Relaxed structures from a DFT study of W on Zn's site in Zn4SeS3 (P-43m)

They can include metastable forms and reference structures, such as a clean host or a free molecule. Learned potentials proposed many of the starting structures, and made any amorphous part.

A periodic cell (S18Se6WZn23, charge +4), relaxed in r2SCAN with forces of up to 0.42 eV/Å left:
48
Lattice="-5.4591 -5.4591 5.4591 -5.4591 5.4591 5.4591 -5.4591 0 -10.9182" pbc="T T T"
Zn -7.008 1.239 -6.735
Se -5.45 0.008 -5.451
S -8.198 2.733 -5.467
Se -10.854 -5.4 -5.395
S -8.257 -2.807 -5.371
Se -10.902 0.012 -5.449
W -9.503 -4.068 -4.062
Zn -9.512 1.396 -4.059
Zn -6.74 -1.28 -3.891
S -10.802 -2.818 -2.796
S -8.182 0.044 -2.724
S -2.724 -0.002 -2.718
S -10.922 2.731 -2.741
S -5.454 2.727 -2.714
Zn -12.199 1.237 -1.543
Zn -4.051 -1.366 -1.377
Zn -6.827 1.416 -1.368
Zn -6.715 -3.911 -1.281
Zn -9.338 -1.281 -1.268
Zn -9.628 3.912 -1.257
S -8.181 -2.747 0.032
Se -10.895 0.017 0.01
Se -5.469 -0.014 0.001
S -8.156 2.74 0.007
Zn -12.171 -1.539 1.279
Zn -9.509 -4.053 1.446
Zn -6.866 -1.364 1.409
Zn -9.441 1.411 1.425
Zn -4.136 1.414 1.384
Zn -6.862 4.098 1.406
Zn -1.533 -1.517 1.503
S -5.459 -2.759 2.699
S -8.169 0.003 2.749
S -2.755 0.001 2.705
S -13.713 0.064 2.656
S -10.873 2.733 2.722
S -5.488 2.748 2.738
Zn -6.99 -3.924 3.93
Zn -4.218 -1.307 3.925
Zn -3.969 3.94 3.932
Zn -9.515 -1.372 4.032
Zn -6.865 1.407 4.056
Se -10.924 -0.019 5.439
S -8.181 2.737 5.446
S -8.223 -2.754 5.457
Zn -6.999 -1.295 6.682
Zn -9.538 1.401 6.795
S -8.214 -0.009 8.163

A periodic cell (S18Se6WZn23, charge +2, atomic moments summing to 1.7 μB), relaxed in r2SCAN with forces of up to 0.25 eV/Å left:
48
Lattice="-5.4591 -5.4591 5.4591 -5.4591 5.4591 5.4591 -5.4591 0 -10.9182" pbc="T T T"
Zn -6.923 1.33 -6.806
Se -10.914 -5.456 -5.453
Se -10.91 0.01 -5.459
Se -5.452 0 -5.458
S -8.188 2.73 -5.464
S -8.183 -2.738 -5.447
W -9.503 -4.059 -4.055
Zn -9.508 1.389 -4.06
Zn -6.8 -1.343 -3.98
S -10.901 -2.738 -2.742
S -8.185 0.015 -2.721
S -2.726 -0.003 -2.719
S -10.916 2.725 -2.736
Zn -12.259 1.32 -1.473
Zn -4.063 -1.378 -1.382
Zn -6.842 1.409 -1.387
Zn -6.783 -3.985 -1.331
Zn -9.445 -1.352 -1.344
Zn -9.566 3.986 -1.334
S -8.189 -2.734 0.015
Se -10.914 -0.003 0.002
Se -5.468 -0.001 0.004
S -8.174 2.732 0.004
Zn -9.512 -4.056 1.422
Zn -12.253 -1.468 1.352
Zn -1.457 -1.453 1.45
Zn -6.859 -1.383 1.402
Zn -9.496 1.399 1.404
Zn -4.096 1.406 1.391
Zn -6.859 4.075 1.404
S -10.913 -2.727 2.739
S -5.459 -2.744 2.714
S -13.647 0.012 2.73
S -8.177 0.008 2.728
S -2.741 -0.003 2.723
S -10.896 2.732 2.728
S -5.468 2.741 2.736
Zn -6.916 -3.998 4.003
Zn -9.506 -1.38 4.041
Zn -4.137 -1.359 3.997
Zn -4.016 4.008 4.005
Zn -6.864 1.406 4.056
Se -10.917 -0.017 5.449
S -8.205 -2.739 5.456
S -8.182 2.74 5.453
Zn -6.921 -1.35 6.77
Zn -9.53 1.406 6.821
S -8.2 -0.005 8.171

A periodic cell (S18Se6WZn23), relaxed in r2SCAN with forces of up to 0.32 eV/Å left:
48
Lattice="-5.4591 -5.4591 5.4591 -5.4591 5.4591 5.4591 -5.4591 0 -10.9182" pbc="T T T"
Zn -6.876 1.391 -6.855
S -8.161 -2.728 -5.474
Se -5.439 0.002 -5.484
S -8.187 2.722 -5.461
W -9.505 -4.064 -4.066
Zn -6.828 -1.383 -4.077
Zn -9.508 1.378 -4.07
S -10.899 2.723 -2.75
S -10.913 -2.726 -2.725
S -8.171 -0.006 -2.738
S -2.717 -0.018 -2.74
S -5.446 2.711 -2.739
Zn -6.828 -4.057 -1.386
Zn -9.507 -1.386 -1.395
Zn -4.053 -1.411 -1.411
Zn -12.294 1.393 -1.441
Zn -6.852 1.395 -1.404
Zn -9.503 4.037 -1.405
S -8.181 -2.736 -0.007
Se -10.916 0.003 -0.005
Se -5.449 -0.011 -0.013
S -8.181 2.718 -0.003
Zn -9.502 -4.072 1.39
Zn -12.296 -1.423 1.39
Zn -6.846 -1.41 1.388
Zn -9.511 1.391 1.4
Zn -4.052 1.389 1.387
Zn -6.847 4.047 1.389
S -5.453 -2.738 2.722
S -13.619 -0.001 2.731
S -8.178 -0.015 2.72
S -2.716 -0.009 2.708
S -10.909 2.726 2.719
S -5.458 2.71 2.716
Zn -6.871 -4.06 4.04
Zn -9.508 -1.413 4.047
Zn -4.044 -1.395 4.033
Zn -4.057 4.029 4.038
Zn -6.858 1.388 4.054
Se -5.453 -0.012 5.445
S -8.19 2.716 5.447
Se -5.473 5.433 5.43
S -8.186 -2.737 5.452
Se -10.901 -0.016 5.456
Zn -6.863 4.029 6.847
Zn -6.865 -1.398 6.851
Zn -9.513 1.393 6.858
S -8.19 -0.013 8.182

A periodic cell (S18Se6WZn23, atomic moments summing to 1.6 μB), relaxed in r2SCAN with forces of up to 0.30 eV/Å left:
48
Lattice="-5.4591 -5.4591 5.4591 -5.4591 5.4591 5.4591 -5.4591 0 -10.9182" pbc="T T T"
Zn -9.501 -1.439 -6.864
Zn -6.935 1.349 -6.802
Se -5.444 -0.011 -5.474
Se -10.882 -5.439 -5.44
S -8.18 -2.771 -5.44
S -8.214 2.73 -5.445
Zn -6.84 -1.418 -4.084
Zn -9.524 1.389 -4.055
W -9.599 -3.921 -3.861
S -8.174 -0.01 -2.741
S -2.706 -0.015 -2.733
S -10.904 2.733 -2.735
S -5.43 2.702 -2.741
S -11.092 -2.59 -2.602
Zn -6.839 -4.055 -1.414
Zn -9.485 -1.355 -1.358
Zn -4.045 -1.405 -1.408
Zn -12.308 1.405 -1.425
Zn -6.843 1.39 -1.414
Zn -9.493 4.055 -1.412
S -8.176 -2.742 -0.01
Se -10.912 0.024 0.007
Se -5.446 -0.008 -0.007
S -8.172 2.722 -0.013
Zn -9.498 -4.079 1.392
Zn -12.277 -1.433 1.377
Zn -6.851 -1.404 1.389
Zn -9.505 1.403 1.403
Zn -4.055 1.393 1.401
Zn -6.842 4.051 1.385
S -5.469 -2.733 2.723
S -13.6 -0.024 2.689
S -8.177 -0.009 2.723
S -2.729 -0.028 2.722
S -10.901 2.73 2.726
S -5.453 2.726 2.724
Zn -9.512 -1.411 4.044
Zn -6.853 -4.064 4.056
Zn -6.852 1.394 4.052
S -8.194 -2.741 5.449
Se -10.913 -0.009 5.438
Se -5.445 -0.011 5.44
S -8.183 2.723 5.448
Zn -6.929 -1.334 6.808
Zn -9.538 1.413 6.843
Zn -6.842 4.052 6.834
S -8.22 0.032 8.177
Zn -9.513 -1.395 9.505

A periodic cell (S18Se6WZn23, charge -2, atomic moments summing to 3.2 μB), relaxed in r2SCAN with forces of up to 0.24 eV/Å left:
48
Lattice="-5.4591 -5.4591 5.4591 -5.4591 5.4591 5.4591 -5.4591 0 -10.9182" pbc="T T T"
Zn -6.799 -1.337 -9.512
Zn -6.882 1.313 -6.767
S -8.117 -2.722 -5.705
S -8.214 2.741 -5.482
Se -10.837 -5.349 -5.376
Se -5.548 -0.11 -5.353
Se -10.897 -0.016 -5.445
Zn -4.099 1.321 -4.06
Zn -9.505 1.449 -4.057
W -9.217 -3.76 -3.776
Zn -7.192 -1.746 -3.765
S -11.169 -2.729 -2.685
S -2.689 0.009 -2.691
S -8.157 0.158 -2.704
S -10.925 2.724 -2.744
Zn -7.224 -3.761 -1.768
Zn -9.162 -1.807 -1.812
Zn -4.001 -1.386 -1.366
Zn -14.993 -1.329 -1.365
Zn -12.233 1.294 -1.429
Zn -6.833 1.486 -1.371
Zn -9.578 4.02 -1.31
Se -10.809 -0.111 -0.099
Se -5.46 0.006 0.013
S -8.196 -2.743 0.149
S -8.165 2.731 0.069
Zn -12.234 -1.426 1.326
Zn -6.876 -1.381 1.437
Zn -9.541 1.333 1.352
Zn -4.062 1.434 1.401
Zn -6.812 4.129 1.374
S -10.867 -2.733 2.737
S -5.473 -2.725 2.717
S -2.748 0.019 2.699
S -5.453 2.767 2.742
S -13.619 -0.256 2.761
S -8.169 0.027 2.764
S -10.761 2.726 2.752
Zn -4.066 -1.388 3.993
Zn -6.83 -4.05 4.104
Zn -9.573 -1.326 4.079
Zn -6.832 1.416 4.083
S -8.235 -2.705 5.425
Se -11.014 0.105 5.363
S -8.14 2.751 5.498
Zn -6.935 -1.382 6.842
Zn -9.577 1.394 6.798
S -8.24 0.027 8.147

A periodic cell (S18Se6WZn23, charge -4, atomic moments summing to 1.5 μB), relaxed in r2SCAN with forces of up to 0.14 eV/Å left:
48
Lattice="-5.4591 -5.4591 5.4591 -5.4591 5.4591 5.4591 -5.4591 0 -10.9182" pbc="T T T"
Zn -6.743 -1.289 -9.486
Zn -6.89 1.272 -6.759
S -8.091 -2.747 -5.781
S -8.22 2.723 -5.482
Se -10.876 -0.047 -5.419
Se -10.764 -5.266 -5.299
Se -5.544 -0.122 -5.32
Zn -4.064 1.342 -4.078
Zn -9.479 1.447 -4.024
W -9.183 -3.625 -3.75
Zn -7.322 -1.803 -3.734
S -11.252 -2.77 -2.667
S -2.659 0.025 -2.662
S -10.92 2.715 -2.742
S -8.112 0.255 -2.65
Zn -7.365 -3.658 -1.919
Zn -9.209 -1.812 -1.895
Zn -12.233 1.272 -1.444
Zn -3.955 -1.388 -1.341
Zn -14.987 -1.295 -1.307
Zn -6.811 1.566 -1.35
Zn -9.565 4.052 -1.331
Se -10.798 -0.105 -0.088
Se -5.446 0.025 0.026
S -8.158 2.763 0.111
S -8.169 -2.71 0.182
Zn -12.267 -1.406 1.339
Zn -9.557 1.366 1.39
Zn -4.047 1.447 1.406
Zn -6.792 4.139 1.405
Zn -6.877 -1.377 1.459
S -10.836 -2.708 2.729
S -5.469 -2.73 2.708
S -13.651 -0.269 2.73
S -2.779 0.001 2.696
S -8.138 0.056 2.793
S -10.698 2.756 2.808
S -5.43 2.777 2.776
Zn -4.056 -1.445 4.002
Zn -6.776 -4.065 4.127
Zn -9.563 -1.306 4.075
Zn -6.792 1.416 4.134
S -8.238 -2.716 5.39
Se -10.997 0.104 5.384
S -8.087 2.777 5.543
Zn -6.936 -1.448 6.847
Zn -9.55 1.393 6.809
S -8.244 -0.005 8.133

A periodic cell (S18Se6WZn23, charge -3, atomic moments summing to 2.3 μB), relaxed in r2SCAN with forces of up to 0.22 eV/Å left:
48
Lattice="-5.4591 -5.4591 5.4591 -5.4591 5.4591 5.4591 -5.4591 0 -10.9182" pbc="T T T"
Zn -6.761 -1.302 -9.505
Zn -6.865 1.314 -6.777
S -8.103 -2.72 -5.789
Se -10.902 -0.029 -5.461
S -8.222 2.719 -5.48
Se -10.788 -5.307 -5.356
Se -5.543 -0.113 -5.349
Zn -4.096 1.315 -4.055
Zn -9.5 1.416 -4.047
W -9.192 -3.678 -3.76
Zn -7.245 -1.863 -3.743
S -10.903 2.728 -2.754
S -11.212 -2.716 -2.713
S -2.675 0.002 -2.679
S -8.166 0.121 -2.696
Zn -7.338 -3.689 -1.804
Zn -9.21 -1.877 -1.764
Zn -12.236 1.293 -1.457
Zn -3.98 -1.393 -1.353
Zn -14.986 -1.324 -1.352
Zn -6.859 1.47 -1.39
Zn -9.557 4.053 -1.33
Se -10.811 -0.102 -0.092
Se -5.454 0.014 0.013
S -8.166 2.731 0.067
S -8.174 -2.723 0.234
Zn -12.259 -1.42 1.326
Zn -9.55 1.348 1.373
Zn -4.054 1.446 1.393
Zn -6.807 4.122 1.374
Zn -6.853 -1.361 1.475
S -10.887 -2.744 2.731
S -5.463 -2.73 2.714
S -13.623 -0.228 2.73
S -2.75 0.031 2.686
S -5.448 2.769 2.749
S -8.164 0.037 2.783
S -10.731 2.721 2.799
Zn -4.056 -1.403 3.98
Zn -6.8 -4.064 4.101
Zn -9.596 -1.33 4.059
Zn -6.831 1.425 4.099
S -8.248 -2.716 5.378
Se -11.011 0.099 5.371
S -8.114 2.769 5.523
Zn -6.958 -1.406 6.806
Zn -9.566 1.392 6.798
S -8.243 0.007 8.126

A periodic cell (S18Se6WZn23, charge -1, atomic moments summing to 2.5 μB), relaxed in r2SCAN:
48
Lattice="-5.4591 -5.4591 5.4591 -5.4591 5.4591 5.4591 -5.4591 0 -10.9182" pbc="T T T"
Zn -6.953 1.329 -6.857
Zn -9.504 -1.48 -6.785
Se -5.359 0.036 -5.554
S -8.225 2.697 -5.495
S -8.098 -2.79 -5.41
Se -10.924 -0.023 -5.443
Se -10.852 -5.372 -5.33
Zn -6.739 -1.354 -4.104
Zn -12.294 4.059 -4.068
Zn -9.514 1.392 -4.046
W -9.374 -3.816 -3.638
S -8.087 0.05 -2.794
S -11.244 -2.638 -2.743
S -2.694 -0.046 -2.695
S -10.934 2.694 -2.726
S -5.417 2.685 -2.738
Zn -7.295 -3.69 -1.802
Zn -9.113 -1.836 -1.787
Zn -9.46 3.991 -1.452
Zn -4.038 -1.433 -1.38
Zn -12.248 1.286 -1.37
Zn -6.828 1.408 -1.389
Se -10.738 -0.151 -0.169
Se -5.453 -0.029 0.024
S -8.163 2.712 0.009
S -8.107 -2.7 0.217
Zn -12.148 -1.508 1.224
Zn -9.539 1.316 1.333
Zn -6.801 4.111 1.34
Zn -9.447 -4.083 1.443
Zn -4.077 1.389 1.429
Zn -6.817 -1.367 1.537
S -13.526 -0.235 2.593
S -2.774 -0.079 2.741
S -10.838 2.743 2.673
S -5.462 2.75 2.737
S -5.446 -2.76 2.808
S -8.195 0.031 2.778
Zn -6.857 -4.096 4.122
Zn -9.61 -1.341 4.075
Zn -6.852 1.418 4.071
Zn -4.109 4.105 4.107
Se -11.045 0.119 5.334
S -8.276 -2.741 5.421
S -8.182 2.713 5.495
Zn -7.058 -1.319 6.774
Zn -9.623 1.375 6.812
S -8.273 0.048 8.199

A periodic cell (S18Se6WZn23, charge -1, atomic moments summing to 3.8 μB), relaxed in r2SCAN with forces of up to 0.21 eV/Å left:
48
Lattice="-5.4591 -5.4591 5.4591 -5.4591 5.4591 5.4591 -5.4591 0 -10.9182" pbc="T T T"
Zn -6.901 1.364 -6.837
S -8.104 -2.676 -5.621
Se -5.445 -0.02 -5.466
S -8.22 2.711 -5.469
Se -10.836 -5.379 -5.394
Zn -6.885 -1.446 -4.07
Zn -9.514 1.384 -4.069
Zn -12.265 4.092 -4.1
W -9.252 -3.831 -3.77
S -10.911 2.708 -2.769
S -11.108 -2.666 -2.675
S -8.168 0.007 -2.743
S -2.697 -0.024 -2.726
S -5.416 2.673 -2.74
Zn -6.952 -4.018 -1.523
Zn -9.483 -1.492 -1.499
Zn -4.041 -1.414 -1.412
Zn -12.286 1.359 -1.45
Zn -6.853 1.394 -1.406
Zn -9.534 3.983 -1.376
S -8.183 -2.739 0.012
Se -10.888 -0.041 -0.038
Se -5.454 -0.02 -0.008
S -8.17 2.687 0.031
Zn -12.261 -1.479 1.348
Zn -9.484 -4.104 1.388
Zn -6.864 -1.413 1.398
Zn -9.52 1.35 1.39
Zn -4.063 1.409 1.387
Zn -6.831 4.066 1.375
S -5.471 -2.737 2.713
S -8.18 -0.018 2.739
S -2.728 0.003 2.68
S -10.878 2.725 2.704
S -5.454 2.736 2.728
S -13.552 -0.226 2.789
Zn -4.055 -1.392 3.997
Zn -6.819 -4.091 4.085
Zn -9.543 -1.404 4.054
Zn -6.847 1.396 4.057
S -8.207 -2.74 5.426
Se -10.942 0.03 5.41
Se -5.457 -0.026 5.445
S -8.166 2.735 5.452
Zn -6.934 -1.374 6.834
Zn -9.543 1.413 6.821
S -8.24 0.022 8.164
Zn -9.545 -1.364 9.546

A periodic cell (S18Se6WZn23, charge +1, atomic moments summing to 0.9 μB), relaxed in r2SCAN with forces of up to 0.30 eV/Å left:
48
Lattice="-5.4591 -5.4591 5.4591 -5.4591 5.4591 5.4591 -5.4591 0 -10.9182" pbc="T T T"
Se -5.458 -0.003 -10.91
Zn -6.901 1.363 -6.824
Se -5.446 0.008 -5.463
S -8.19 2.733 -5.463
S -8.179 -2.71 -5.447
Zn -9.516 1.396 -4.06
W -9.497 -4.053 -4.033
Zn -6.823 -1.355 -4.025
S -10.918 -2.703 -2.724
S -5.447 -2.718 -2.729
S -8.185 0.017 -2.723
S -2.727 0.002 -2.717
S -10.92 2.735 -2.733
S -5.451 2.725 -2.725
Zn -6.812 -4.008 -1.361
Zn -9.484 -1.357 -1.361
Zn -4.064 -1.384 -1.383
Zn -12.287 1.368 -1.443
Zn -6.849 1.406 -1.392
Zn -9.537 4.014 -1.361
S -8.185 -2.725 0.007
Se -10.924 0.009 0.008
Se -5.464 0.005 0.007
S -8.18 2.729 0.007
Zn -9.509 -4.054 1.407
Zn -12.278 -1.445 1.377
Zn -6.861 -1.386 1.406
Zn -1.431 -1.42 1.414
Zn -9.511 1.406 1.408
Zn -4.076 1.408 1.398
Zn -6.863 4.069 1.408
S -5.466 -2.735 2.728
S -13.631 -0.013 2.737
S -8.19 0.005 2.732
S -2.735 0.002 2.725
S -5.467 2.735 2.733
Zn -6.893 -4.021 4.039
Zn -4.1 -1.372 4.026
Zn -4.049 4.037 4.035
Zn -9.518 -1.388 4.052
Zn -6.867 1.404 4.058
S -8.201 -2.728 5.46
Se -10.923 -0.007 5.458
Se -5.462 0.01 5.46
S -8.192 2.732 5.459
Zn -6.904 -1.363 6.826
Zn -9.531 1.406 6.848
S -8.206 0.007 8.191

A periodic cell (S18Se6WZn23, charge +1, atomic moments summing to 2.5 μB), relaxed in r2SCAN with forces of up to 0.30 eV/Å left:
48
Lattice="-5.4591 -5.4591 5.4591 -5.4591 5.4591 5.4591 -5.4591 0 -10.9182" pbc="T T T"
Zn -6.963 1.321 -6.766
S -8.125 -2.78 -5.504
Se -10.909 -0.023 -5.455
Se -5.44 -0.012 -5.47
Se -10.889 -5.432 -5.446
S -8.213 2.736 -5.434
Zn -9.515 1.381 -4.054
W -9.578 -3.91 -3.963
Zn -6.808 -1.397 -4.05
S -10.896 2.74 -2.757
S -8.175 -0.024 -2.745
S -2.71 -0.011 -2.725
S -5.453 2.717 -2.738
S -11.071 -2.671 -2.596
Zn -12.252 1.359 -1.478
Zn -6.81 -4.038 -1.381
Zn -14.949 -1.409 -1.421
Zn -4.05 -1.393 -1.393
Zn -6.854 1.395 -1.404
Zn -9.507 4.051 -1.411
Zn -9.467 -1.367 -1.35
S -8.179 -2.747 0
Se -10.898 0.013 -0.005
Se -5.465 -0.007 -0.003
S -8.174 2.741 -0.019
Zn -9.505 -4.072 1.407
Zn -12.265 -1.427 1.361
Zn -6.859 -1.401 1.399
Zn -1.419 -1.406 1.418
Zn -9.488 1.407 1.393
Zn -4.093 1.398 1.405
Zn -6.844 4.057 1.394
S -5.465 -2.739 2.724
S -13.621 0.024 2.677
S -8.181 -0.003 2.727
S -2.75 -0.014 2.731
S -10.891 2.726 2.727
S -5.462 2.737 2.749
Zn -6.883 -4.033 4.038
Zn -9.516 -1.404 4.043
Zn -4.079 -1.416 4.039
Zn -6.859 1.39 4.063
Se -10.909 -0.012 5.447
S -8.208 -2.748 5.457
S -8.172 2.738 5.458
Zn -6.938 -1.361 6.806
Zn -9.531 1.416 6.835
S -8.206 0.015 8.172

A periodic cell (S18Se6WZn23, charge +3, atomic moments summing to 0.9 μB), relaxed in r2SCAN with forces of up to 0.27 eV/Å left:
48
Lattice="-5.4591 -5.4591 5.4591 -5.4591 5.4591 5.4591 -5.4591 0 -10.9182" pbc="T T T"
Zn -6.972 1.294 -6.763
Se -5.457 0.011 -5.453
S -8.2 2.739 -5.462
Se -10.874 -5.445 -5.407
S -8.244 -2.738 -5.385
Se -10.918 0.019 -5.449
Zn -9.516 1.395 -4.054
W -9.498 -4.066 -4.03
Zn -6.773 -1.32 -3.939
S -10.837 -2.74 -2.78
S -8.178 0.034 -2.724
S -2.727 0 -2.708
S -10.933 2.741 -2.738
S -5.459 2.733 -2.711
Zn -12.219 1.269 -1.519
Zn -4.063 -1.371 -1.375
Zn -6.837 1.414 -1.369
Zn -6.74 -3.934 -1.285
Zn -9.397 -1.324 -1.323
Zn -9.602 3.959 -1.299
S -8.192 -2.738 0.03
Se -10.9 0.008 0.005
Se -5.474 -0.007 0.008
S -8.172 2.742 0.005
Zn -12.212 -1.498 1.317
Zn -9.518 -4.054 1.442
Zn -6.87 -1.37 1.414
Zn -9.471 1.41 1.411
Zn -4.119 1.408 1.392
Zn -6.87 4.085 1.413
Zn -1.503 -1.458 1.469
S -5.463 -2.751 2.71
S -13.694 0.001 2.684
S -8.181 0.012 2.74
S -2.76 0.005 2.731
S -10.886 2.729 2.73
S -5.477 2.749 2.738
Zn -6.969 -3.943 3.966
Zn -9.511 -1.374 4.037
Zn -4.185 -1.338 3.984
Zn -4.005 3.994 3.978
Zn -6.867 1.412 4.051
Se -10.928 -0.024 5.447
S -8.183 2.742 5.45
S -8.22 -2.739 5.466
Zn -6.945 -1.336 6.748
Zn -9.538 1.408 6.804
S -8.212 -0.001 8.164

A periodic cell (S18Se6WZn23, charge -1, atomic moments summing to 2.5 μB), relaxed in r2SCAN with forces of up to 0.26 eV/Å left:
48
Lattice="-5.4591 -5.4591 5.4591 -5.4591 5.4591 5.4591 -5.4591 0 -10.9182" pbc="T T T"
Zn -9.552 -1.45 -6.773
Zn -7.003 1.354 -6.844
Se -5.412 0.059 -5.537
S -8.277 2.714 -5.471
S -8.134 -2.759 -5.413
Se -10.925 -5.363 -5.345
Zn -6.787 -1.335 -4.092
Zn -9.568 1.408 -4.021
W -9.426 -3.8 -3.635
S -8.131 0.074 -2.775
S -11.298 -2.608 -2.71
S -2.74 -0.013 -2.688
S -10.984 2.72 -2.708
S -5.467 2.723 -2.729
Zn -9.044 -1.891 -1.834
Zn -7.234 -3.782 -1.692
Zn -4.084 -1.405 -1.384
Zn -12.295 1.3 -1.356
Zn -6.874 1.439 -1.384
Zn -9.514 4.013 -1.43
Se -10.783 -0.115 -0.157
Se -5.499 -0.002 0.022
S -8.206 2.736 0.016
S -8.152 -2.68 0.229
Zn -12.191 -1.472 1.218
Zn -9.591 1.342 1.333
Zn -6.863 4.131 1.348
Zn -1.426 -1.368 1.417
Zn -4.132 1.417 1.429
Zn -9.502 -4.054 1.455
Zn -6.864 -1.334 1.538
S -13.558 -0.215 2.626
S -10.885 2.758 2.684
S -5.512 2.783 2.739
S -5.492 -2.727 2.807
S -2.831 -0.045 2.755
S -8.238 0.061 2.786
Zn -6.907 -4.058 4.123
Zn -9.642 -1.32 4.078
Zn -6.897 1.45 4.081
Zn -4.144 4.12 4.114
S -8.322 -2.712 5.435
Se -11.076 0.133 5.351
Se -5.513 0.006 5.483
S -8.224 2.753 5.499
Zn -7.09 -1.301 6.789
Zn -9.652 1.416 6.822
S -8.323 0.069 8.199

A periodic cell (S18Se6WZn23, charge -2, atomic moments summing to 3.2 μB), relaxed in r2SCAN with forces of up to 0.24 eV/Å left:
48
Lattice="-5.4591 -5.4591 5.4591 -5.4591 5.4591 5.4591 -5.4591 0 -10.9182" pbc="T T T"
Zn -6.786 1.302 -6.783
Zn -9.504 4.062 -6.811
S -8.141 -2.7 -5.766
Se -10.872 -0.053 -5.467
S -8.17 2.677 -5.474
Se -10.814 -5.406 -5.399
Se -5.572 -0.163 -5.308
Zn -12.3 -1.449 -4.054
Zn -4.074 1.274 -4.087
Zn -9.481 1.379 -4.061
Zn -12.225 4.076 -4.059
W -9.128 -3.866 -3.863
Zn -7.256 -1.879 -3.686
S -8.206 0.045 -2.65
S -2.635 -0.001 -2.723
S -10.896 2.67 -2.746
S -5.389 2.661 -2.719
S -10.985 -2.716 -2.64
Zn -7.305 -3.674 -1.89
Zn -12.298 1.312 -1.481
Zn -3.908 -1.39 -1.361
Zn -6.823 1.407 -1.381
Zn -9.548 -1.393 -1.348
Zn -9.604 3.956 -1.249
Se -5.414 -0.028 0.005
S -8.239 -2.733 0.077
Se -10.951 0.007 0.07
S -8.133 2.671 0.073
Zn -12.297 -1.501 1.435
Zn -6.85 -1.435 1.385
Zn -4.031 1.414 1.385
Zn -6.766 4.093 1.355
Zn -9.469 1.362 1.458
S -5.441 -2.761 2.669
S -2.681 0.03 2.677
S -5.424 2.727 2.735
S -13.656 -0.321 2.842
S -8.129 -0.047 2.763
S -10.68 2.742 2.808
Zn -4.054 -1.373 3.922
Zn -6.776 -4.08 4.079
Zn -9.546 -1.382 4.093
Zn -6.806 1.378 4.07
Se -10.994 0.068 5.337
S -8.166 -2.742 5.43
S -8.096 2.702 5.504
Zn -9.543 1.319 6.776
S -8.209 -0.057 8.138

A periodic cell (S18Se6WZn23, charge -2, atomic moments summing to 3.2 μB), relaxed in r2SCAN with forces of up to 0.23 eV/Å left:
48
Lattice="-5.4591 -5.4591 5.4591 -5.4591 5.4591 5.4591 -5.4591 0 -10.9182" pbc="T T T"
Zn -6.8 -1.314 -9.528
Zn -6.85 1.354 -6.793
S -8.15 -2.659 -5.732
S -8.211 2.758 -5.494
Se -10.842 -5.328 -5.392
Se -5.578 -0.078 -5.343
Zn -4.103 1.345 -4.081
Zn -9.514 1.47 -4.07
W -9.195 -3.761 -3.811
Zn -7.304 -1.808 -3.656
S -10.928 2.748 -2.754
S -11.1 -2.665 -2.683
S -2.669 0.059 -2.72
S -8.209 0.151 -2.683
Zn -7.292 -3.658 -1.833
Zn -9.456 -1.489 -1.521
Zn -12.295 1.369 -1.468
Zn -14.997 -1.31 -1.374
Zn -3.969 -1.332 -1.384
Zn -6.843 1.486 -1.384
Zn -9.613 4.049 -1.291
Se -10.905 0.002 -0.025
Se -5.449 0.036 0.003
S -8.167 2.748 0.049
S -8.237 -2.679 0.108
Zn -6.811 4.155 1.349
Zn -12.291 -1.424 1.376
Zn -6.876 -1.352 1.411
Zn -9.518 1.405 1.398
Zn -4.067 1.478 1.388
S -10.876 -2.72 2.733
S -5.468 -2.685 2.685
S -2.733 0.071 2.673
S -5.46 2.8 2.729
S -13.654 -0.242 2.79
S -8.171 0.04 2.756
S -10.731 2.791 2.766
Zn -4.071 -1.328 3.961
Zn -6.809 -4.015 4.077
Zn -9.578 -1.308 4.079
Zn -6.849 1.456 4.064
Se -11.025 0.137 5.338
S -8.216 -2.68 5.414
Se -5.449 0.025 5.449
S -8.143 2.785 5.487
Zn -6.914 -1.358 6.825
Zn -9.581 1.415 6.773
S -8.245 0.038 8.126

A periodic cell (S18Se6WZn23, charge -2, atomic moments summing to 3.2 μB), relaxed in r2SCAN with forces of up to 0.23 eV/Å left:
48
Lattice="-5.4591 -5.4591 5.4591 -5.4591 5.4591 5.4591 -5.4591 0 -10.9182" pbc="T T T"
Zn -6.923 1.343 -6.85
Zn -9.486 -1.431 -6.832
Zn -9.554 4.094 -6.82
S -8.077 -2.709 -5.533
Se -10.918 -0.016 -5.45
Se -5.375 0.026 -5.511
S -8.227 2.696 -5.486
Se -10.867 -5.395 -5.374
Zn -6.793 -1.374 -4.102
Zn -12.281 4.071 -4.059
Zn -9.514 1.405 -4.048
W -9.314 -3.864 -3.692
S -8.114 0.058 -2.776
S -11.226 -2.684 -2.733
S -2.688 -0.044 -2.687
S -10.935 2.69 -2.733
S -5.414 2.676 -2.724
Zn -7.333 -3.67 -1.854
Zn -9.141 -1.88 -1.843
Zn -4.036 -1.432 -1.381
Zn -12.264 1.308 -1.372
Zn -6.842 1.41 -1.389
Zn -9.491 3.968 -1.405
Se -10.779 -0.133 -0.137
Se -5.453 -0.024 0.021
S -8.159 2.688 0.046
S -8.126 -2.693 0.211
Zn -12.187 -1.484 1.271
Zn -9.546 1.311 1.349
Zn -6.801 4.103 1.348
Zn -9.448 -4.084 1.44
Zn -4.062 1.408 1.4
Zn -6.831 -1.371 1.521
S -13.534 -0.312 2.705
S -2.763 -0.032 2.706
S -5.458 2.743 2.732
S -10.828 2.752 2.676
S -5.445 -2.74 2.793
S -8.192 0.023 2.789
Zn -6.849 -4.079 4.116
Zn -9.607 -1.351 4.086
Zn -6.847 1.416 4.08
S -8.254 -2.718 5.424
Se -11.032 0.105 5.352
S -8.176 2.719 5.495
Zn -6.995 -1.339 6.825
Zn -9.615 1.375 6.818
S -8.271 0.042 8.189
